According to r2SCAN+rVV10, the band of the rock of CH3 bonded to C (mixed with the C-C stretch of CH3 bonded to C; 2 modes per cell) at the reacting site before the step O-H* + O-Ru(EtCp)* → (O)2Ru* + EtCpH (earlier: Ru(EtCp)(dmpd) binds at O-H and loses dmpd as Hdmpd; dmpd = 2,4-dimethylpentadienyl) on OH-terminated amorphous SiO$_2$ (4.1 OH nm⁻²) (lateral cell size 1.5 nm²) (remark: such values missed their lab check in r2SCAN+rVV10; one small patch, and a learned potential made the glass) has an intensity-weighted band center in the harmonic approximation of 1078 1/cm and a harmonic wavenumber after deuteration (H → D) of 894 1/cm.